Simulation summary

| Crystal | Case | Theory | Remark | d_Ti-O [Å] | d_Ti-I [Å] | Smallest r(Ti–O) to a substrate atom [Å] | Longest Ti–O bond length to the surface [Å] | Vertical distance above the highest heavy atom of the adsorbate-free surface [Å] |
|---|---|---|---|---|---|---|---|---|
| hydroxylated (001) surface of anatase TiO₂ with 4.7 terminal OH groups per nm² | Ti atom (in HI2OTi; bonded to O and 2 I, and to 2 O of the surface) of the adsorbed product of the step O-TiI3* + H2O → O-TiI2(OH)* + HI (earlier: TiI4 binds at O-H and loses I as HI), surface coverage 0.78 nm⁻² | r2SCAN+rVV10 | the real surface's full reconstruction is left out; the product may have lower forms | 1.94 | 2.67 | 1.76 | 1.94 | 1.0 |